{"formula": "monoclinic hafnium oxide", "case": "Ru_i, +1 charge state, S = 1/2, near-Ci symmetry", "xc": "DD-PBE0 on HSE06 geometries", "combined contribution of all hafnium atoms to the net spin magnetisation [electrons]": -0.01, "combined contribution of all oxygen atoms to the net spin magnetisation [electrons]": 0.15, "combined contribution of all ruthenium atoms to the net spin magnetisation [electrons]": 0.85}
{"formula": "beta-silicon nitride", "case": "Hf_Si, spin-1/2 center with charge -1, near-Cs symmetry", "xc": "r2SCAN on HSE06 geometries", "combined contribution of all hafnium atoms to the net spin magnetisation [electrons]": 0.37, "combined contribution of all nitrogen atoms to the net spin magnetisation [electrons]": 0.31, "combined contribution of all silicon atoms to the net spin magnetisation [electrons]": 0.33}
{"formula": "α-quartz silica", "sg": "P3221", "case": "O_i–Hf_Si, defect charge -1, electron spin 1/2, point symmetry ~C1", "xc": "PBEsol on HSE06 geometries", "combined contribution of all hafnium atoms to the net spin magnetisation [electrons]": -0.01, "combined contribution of all oxygen atoms to the net spin magnetisation [electrons]": 1.02, "combined contribution of all silicon atoms to the net spin magnetisation [electrons]": -0.01}
{"formula": "HfZrO4 (HZO)", "sg": "Pc", "case": "Ti_Hf, polar orthorhombic phase, Hf and Zr in alternate (001) planes, charge +2, spin 1, about C1 symmetry", "xc": "PBEsol on HSE06 geometries", "remark": "a lower, rearranged state exists", "combined contribution of all hafnium atoms to the net spin magnetisation [electrons]": -0.01, "combined contribution of all oxygen atoms to the net spin magnetisation [electrons]": 2.09, "combined contribution of all titanium atoms to the net spin magnetisation [electrons]": -0.04, "combined contribution of all zirconium atoms to the net spin magnetisation [electrons]": -0.03}